crystal & space group & case & functional & remark & result \\
\hline
orthorhombic VSr$_{3}$N$_{3}$ & #63 & - & r²SCAN & - & formation energy -1.13 eV/atom \\
B-Ta$_{2}$O$_{5}$ & - & under biaxial strain of -2% in the (100) plane & PBEsol & - & harmonic average of the effective mass of holes over crystal directions 3.863 m₀; E$_{strain}$ 9.103 meV/atom; direction-averaged in-plane stress σ$_{ip}$ (positive for tension) -5.869 GPa \\
Ir2PtAl3 & Cmmm & - & PBEsol & - & atomic volume 13.7 A^3/atom \\
orthorhombic CrMoZrN$_{3}$ & #44 & - & HSE06 & - & D(E) averaged from about 0.2 eV below to about 0.2 eV above E$_{F}$ 0.413 states/eV per atom \\
Rb$_4$MoS$_4$ & P$\bar{4}$3m, #215 & - & PBEsol & - & B$_{0}$ 17 GPa \\
monoclinic CrNbTi$_{2}$C$_{3}$ & #8 & - & PET-OMat-S (machine-learned potential) & - & atomic volume 11.4 A^3/atom \\
tetragonal TiMnLaSi$_{2}$ & #119 & - & PBEsol & - & magnetic moment 0.28 μB/atom \\
rhombohedral BiHgAsSe & #160 & - & HSE06 & - & calculated E$_{gap}$ 0.36 eV \\
monoclinic GaAgOS & #14 & - & LDA & - & formation energy -1.03 eV/atom \\
triclinic C$_{14}$H$_{12}$O$_{8}$S$_{4}$ & #2 & uniaxial strain ε = +1.2% along [100] & M06-2X & - & calculated minimum direct energy gap 4.037 eV \\
Sc2Ru6B & Fm-3m & - & PET-MAD-S 1.6 (machine-learned potential) & - & lowest zone-center optical phonon frequency (negative if imaginary) 28.12 1/cm \\
Ba2CaF6 & I4/mmm & - & vdW-DF2 & - & atomic volume 17.5 A^3/atom \\
orthorhombic Zn$_{3}$Pt$_{5}$ & #55 & - & BEEF-vdW & - & D(E) averaged from about 0.4 eV below to about 0.4 eV above E$_{F}$ 0.561 states/eV per atom \\
monoclinic Sn$_{4}$AgAuNi$_{2}$ & #10 & - & r²SCAN & - & formation energy -0.13 eV/atom \\
Ba3Ti2O7 & Imm2 & -1% biaxial strain in the (010) plane & SG4 & - & E$_{strain}$ 2.198 meV/atom; direction-averaged in-plane stress σ$_{ip}$ (positive for tension) -2.366 GPa \\
4H-Ag & P63/mmc & +2% uniaxial strain along [11-20] & r²SCAN & - & average strain perpendicular to the loading direction -0.782 % \\
PN2F5 & Immm & - & r²SCAN+D3(BJ) & - & calculated minimum direct energy gap 7.551 eV \\
Zr3Pt2NiGe3 & P3m1 & - & LDA & - & calculated minimum direct energy gap 1.329 eV \\
cubic SnCoIrMn & #216 & - & PBEsol & - & formation energy -0.13 eV/atom \\
orthorhombic Al$_{2}$In$_{3}$P$_{4}$As & #44 & - & HSE06 & - & calculated minimum direct energy gap 1.977 eV \\
Pt3Zn4 & R-3m & - & PBEsol & without LO-TO splitting & highest-frequency Γ mode without LO–TO splitting 224 1/cm \\
orthorhombic Ni$_{3}$ScZr$_{2}$ & #71 & - & r²SCAN & - & atomic volume 16.3 A^3/atom \\
orthorhombic GaIn$_{5}$P$_{5}$Sb & #25 & - & r²SCAN & - & atomic volume 26.2 A^3/atom \\
monoclinic Al$_{4}$Ga$_{2}$InSc$_{3}$As$_{10}$ & #5 & - & HSE06 & - & mean distance between the arsenic site and the 4 closest atoms 2.534 Å \\
orthorhombic Mg$_{3}$S$_{2}$Se & #44 & - & r²SCAN & - & atomic volume 23.7 A^3/atom \\
hexagonal InZnBa & #187 & - & PBEsol & - & D(E) averaged from about 0.2 eV below to about 0.2 eV above E$_{F}$ 0.651 states/eV per atom; Fermi velocity averaged over the Fermi surface 4.074 10⁵ m/s; ΔE (vs. C2/m phase) 32.89 meV/atom \\
monoclinic V$_{4}$Zr$_{4}$SiGe$_{3}$ & #6 & - & HISS & - & D(E) averaged from about 0.4 eV below to about 0.4 eV above E$_{F}$ 0.389 states/eV per atom \\
orthorhombic Pb$_{3}$HgSe$_{2}$Te$_{2}$ & #65 & under biaxial strain of -1.2% in the (010) plane & WC & - & calculated E$_{gap}$ 0.00 eV \\
Nb2Co5NiAl4 & I4/mmm & - & r²SCAN & - & D(E) averaged from about 0.4 eV below to about 0.4 eV above E$_{F}$ 0.511 states/eV per atom; G$_{Hill}$ 114.3 GPa; aggregate Young's modulus Y (VRH) 289.0 GPa; stiffness matrix element C11 344.2 GPa; stiffness matrix element C12 124.3 GPa; stiffness matrix element C13 140.6 GPa \\
Mg6Zn4Se2TeS7 & Pm & - & HSE06 & - & calculated minimum direct energy gap 1.981 eV \\
rhombohedral Ag$_{3}$AsO$_{3}$ & #161 & - & MACE-MPA-0 (machine-learned potential) & without LO-TO splitting & highest-frequency Γ mode without LO–TO splitting 622 1/cm \\
hexagonal VTaNa$_{2}$S$_{4}$ & #189 & - & PBEsol & - & CBM effective mass 0.68 m₀ \\